| crystal | symmetry | method | mean distance from Ti to its 16 nearest neighbours [Å] |
|---|---|---|---|
| ScTiRh4Ge4 | Cmmm | r²SCAN | 3.146 |